Simulation summary

With DFT-r2SCAN, we obtain for Ag2MgSiSeTe3 (Cm) (remark: doubtful) a hole conductivity effective mass (directional harmonic mean) of 0.322 m_e.
With DFT-r2SCAN, we obtain for TiC (titanium(IV) carbide) (P6₃/mmc) a bulk modulus of 240 GPa. As measured, TiC (Fm-3m) has a bulk modulus of 254 GPa.
With DFT-HSE06, we obtain for fluorite neptunia a net magnetic moment μ of 1.00 Bohr magnetons per atom.
With DFT-HSE06, we obtain for RaP₂O₆ (P3̄1m) (in the unit cell of RaAs₂O₆) a theoretical energy band gap of 5.22 eV.
With DFT-PBEsol, we obtain for Y₄SeTe₅ (C2/m) a lowest zone-center optical phonon frequency (negative if imaginary) of 40.67 1/cm.
Calculations on intermetallic FeIr₂ (P3̄m1) (up-up-down magnetic order) with PBEsol+SOC yield a theoretical energy band gap of 0.00 eV.
Calculations on the calcium zinc oxide Ca₃ZnO (Pm3̄m) (biaxially strained by +2% in the (110) plane, cell otherwise fixed) with DFT (LDA) yield a density of states within about 0.2 eV of the Fermi energy of 0.718 states/eV per atom, an E_strained − E_unstrained of 6.493 meV per atom and a mean biaxial stress (tension positive) of 2.535 GPa.
With DFT-HSE06, we obtain for the rhodium bismuth telluride RhBiTe (P2₁3) (pressurized to 3 GPa) a theoretical energy band gap of 0.40 eV.